Simulation summary

Within rev-vdW-DF2, an ordered monolayer of the phosphonic acid C6H7O3P (R-PO(OH)2 → RPO3H* + ½ H2, R = phenyl) on adsorbate-free ZrN(100) (molecular coverage 3.18 nm⁻², 1 per periodic cell) (remark: this kind of calculation missed its lab check) is found to have a film thickness from the topmost atom of the uncoated substrate to the topmost atom of the monolayer, ignoring hydrogen of 6.6 Å.
Within rev-vdW-DF2, an ordered monolayer of the alcohol C18H38O (R-OH → RO* + ½ H2, R = octadecyl) on adsorbate-free TiN(100) (molecular coverage 3.74 nm⁻², 1 per periodic cell) (remark: this kind of calculation missed its lab check) is found to have a film thickness from the topmost atom of the uncoated substrate to the topmost atom of the monolayer, ignoring hydrogen of 16.9 Å.
Within rev-vdW-DF2, an ordered monolayer of the amine C10H6F17N (R-NH2 → RNH2*, R = 1H,1H,2H,2H-perfluorodecyl) on adsorbate-free β-phase Ga2O3(010) (molecular coverage 1.46 nm⁻², 1 per periodic cell) (remark: this kind of calculation missed its lab check) is found to have a film thickness from the topmost atom of the uncoated substrate to the topmost atom of the monolayer, ignoring hydrogen of 7.2 Å.
Within rev-vdW-DF2, an ordered monolayer of the thiol C12H10S (R-SH → RS* + H*, R = biphenyl-4-yl, H* on a surface anion) on wurtzite ZnO, clean (10-10) surface (molecular coverage 2.39 nm⁻², 2 per periodic cell) (remark: this kind of calculation missed its lab check) is found to have a film thickness from the topmost atom of the uncoated substrate to the topmost atom of the monolayer, ignoring hydrogen of 6.1 Å.
An ordered monolayer of the phosphonic acid C18H39O3P (R-PO(OH)2 → RPO3* + H2, R = octadecyl) on clean Co(0001) single-crystal surface (molecular coverage 3.81 nm⁻², 1 per periodic cell) was studied in rev-vdW-DF2 (remark: this kind of calculation missed its lab check), where its film thickness from the topmost atom of the uncoated substrate to the topmost atom of the monolayer, ignoring hydrogen equals 19.0 Å.
Within rev-vdW-DF2, an ordered monolayer of the silanetriol C11H26O4Si (O-H* + R-Si(OH)3 → O-Si(OH)2R* + H2O, R = 11-hydroxyundecyl) on 4H-SiC(0001), with one OH on each top Si atom (4.07 molecules per nm², 1 per cell) (remark: this kind of calculation missed its lab check; on the hexagonally stacked one of this polytype's two terraces; the silanes aren't cross-linked) is found to have a film thickness from the topmost atom of the uncoated substrate to the topmost atom of the monolayer, ignoring hydrogen of 13.0 Å.
An ordered monolayer of the alkyne C14H26 (R-C≡CH → RCC* + ½ H2, R = dodecyl) on clean Al(111) single-crystal surface (molecular coverage 4.15 nm⁻², 2 per periodic cell) was studied in rev-vdW-DF2 (remark: this kind of calculation missed its lab check), where its film thickness from the topmost atom of the uncoated substrate to the topmost atom of the monolayer, ignoring hydrogen equals 13.8 Å.
Within rev-vdW-DF2, an ordered monolayer of the phosphonic acid C11H23O3P (R-PO(OH)2 → RPO3H* + H*, R = undec-10-enyl, H* on a surface anion) on bare m-WO3(001) surface (molecular coverage 3.69 nm⁻², 2 per periodic cell) (remark: this kind of calculation missed its lab check; protons moved, so the layer isn't quite the equation's product) is found to have a film thickness from the topmost atom of the uncoated substrate to the topmost atom of the monolayer, ignoring hydrogen of 10.7 Å.
An ordered monolayer of the carboxylic acid C12H24O3 (R-COOH → RCOO* + H*, R = 11-hydroxyundecyl, H* on a surface anion) on bare rutile SnO2(110) (4.66 molecules per nm², 2 per cell) was studied in rev-vdW-DF2 (remark: this kind of calculation missed its lab check; sensitive to the slab's thickness; not every molecule is bonded to the surface; protons moved, so the layer isn't quite the equation's product), where its film thickness from the topmost atom of the uncoated substrate to the topmost atom of the monolayer, ignoring hydrogen equals 13.8 Å.
Within rev-vdW-DF2, an ordered monolayer of the phosphonic acid C12H27O3P (R-PO(OH)2 → RPO3H* + H*, R = dodecyl, H* on a surface anion) on adsorbate-free GaN(10-10) (molecular coverage 3.04 nm⁻², 1 per periodic cell) (remark: this kind of calculation missed its lab check; protons moved, so the layer isn't quite the equation's product) is found to have a film thickness from the topmost atom of the uncoated substrate to the topmost atom of the monolayer, ignoring hydrogen of 11.5 Å.
An ordered monolayer of C6H6O (R-OH → RO* + ½ H2, R = phenyl) on bare Cu(100) (5.26 molecules per nm², 2 per cell) was studied in rev-vdW-DF2 (remark: this kind of calculation missed its lab check), where its film thickness from the topmost atom of the uncoated substrate to the topmost atom of the monolayer, ignoring hydrogen equals 5.4 Å.
An ordered monolayer of the carboxylic acid C12H24O3 (R-COOH → RCOO* + ½ H2, R = 11-hydroxyundecyl) on clean Rh(111) single-crystal surface (molecular coverage 5.36 nm⁻², 1 per periodic cell) was studied in rev-vdW-DF2 (remark: this kind of calculation missed its lab check), where its film thickness from the topmost atom of the uncoated substrate to the topmost atom of the monolayer, ignoring hydrogen equals 17.5 Å.